Within DFT (LDA), ordered In0.125Ga0.875Te0.25Se0.75 (space group #1) is found to have a computed gap between filled and empty levels of 0.102 eV.
Within DFT (r2SCAN), N substituting for Se in PbSe2 (space group I4/mcm) (1 in 16) is found to have a computed gap between filled and empty levels of 0.000 eV.
Within DFT (r2SCAN), a neutral In interstitial in Cu2InAlO4 (space group Pmma) (32-atom cell) is found to have a computed gap between filled and empty levels of 0.000 eV and a computed widest gap near the Fermi level of 0.206 eV.
Within vdW-DF-cx, a Li-on-Mn substitution (next to 4 Co and 4 Mn) in Mn2CoAl (space group #216) (1 in 16) (remark: doubtful: the moment doesn't fit the electron count, so bands are partly filled on this k-mesh) is found to have a computed gap between filled and empty levels of 0.000 eV.
A neutral H vacancy (site 2 of 2) in H2CuSeO5 (space group P-1) (36-atom cell) was studied in hybrid DFT (HSE06), where its computed gap between filled and empty levels equals 1.716 eV, its net spin moment of the cell equals 3 μB and its largest spin moment on one atom equals 0.870 μB.
A Zn-on-In substitution (site 2 of 3) in In5GaN6 (space group #3) (1 in 10) was studied in DFT (r2SCAN), where its computed gap between filled and empty levels equals 0.000 eV.
A Cd-on-Ga substitution (site 2 of 2) in ordered In0.4Ga0.6Sb (space group #22) (1 in 9) was studied in DFT-PBEsol, where its computed gap between filled and empty levels equals 0.000 eV.
Neutral antisite Al on the Ga sublattice (site 2 of 6) in Ga6AlN3P4 (space group #160) (42-atom cell) was studied in hybrid DFT (HSE06), where its computed gap between filled and empty levels equals 0.000 eV.
As substituting for Si (site 2 of 5) in GeSi5 (space group P-6m2) (1 in 40) was studied in hybrid DFT (HSE06), where its computed gap between filled and empty levels equals 0.000 eV.
An As-on-S substitution (next to 2 Cd and 2 Mg) in ordered Mg0.4Cd0.2Zn0.4S (space group #119) (1 in 25) was studied in HISS, where its computed gap between filled and empty levels equals 1.728 eV, its net spin moment of the cell equals 1 μB and its largest spin moment on one atom equals 0.405 μB.
Neutral antisite Y on the Bi sublattice in YNiBi (space group #119) (under +2% of biaxial strain in the (001) plane, 24-atom cell) was studied in DFT (LDA) (remark: doubtful: the moment doesn't fit the electron count, so bands are partly filled on this k-mesh), where its computed gap between filled and empty levels equals 0.000 eV.
Within DFT (LDA), NaScBi2O6 (space group #146) is found to have a computed gap between filled and empty levels of 0.979 eV.
A neutral Si monovacancy (site 3 of 3) in ordered Ge0.4Si0.6 (space group #119) (30-atom cell) was studied in GFN1-xTB (tight binding), where its computed gap between filled and empty levels equals 0.000 eV.
Within DFT (r2SCAN), a Bi-on-S substitution (site 2 of 2) in lanthanum(III) sulfide (La2S3) (space group #12) (5.56% Bi) is found to have a computed gap between filled and empty levels of 0.470 eV.
Within hybrid DFT (HSE06), neutral antisite Ge on the S sublattice (site 1 of 3) in ordered GeS0.375Te0.625 (space group #6) (32-atom cell) is found to have a computed gap between filled and empty levels of 0.000 eV.
ordered HgGeP0.5As1.5 (space group #5) was studied in hybrid DFT (HSE06), where its computed gap between filled and empty levels equals 0.039 eV.